Calculated properties

chalcopyrite silver aluminum telluride, (110) face / band alignment (HSE06, as a correction to r2SCAN+rVV10) / HSE06 driving force for photocatalytic H₂ evolution at pH 7: 0.48 eV / OER driving force of photogenerated holes at pH 7 from HSE06: 0.41 eV / lower of the HER and OER driving forces at pH 7 for the most stable facet (HSE06): 0.41 eV
Hg4BeSe5 in I-4, (100) surface / band alignment (HSE06, as a correction to r2SCAN+rVV10) / HSE06 driving force for photocatalytic H₂ evolution at pH 7: -0.93 eV / OER driving force of photogenerated holes at pH 7 from HSE06: 0.32 eV / lower of the HER and OER driving forces at pH 7 for the most stable facet (HSE06): -0.93 eV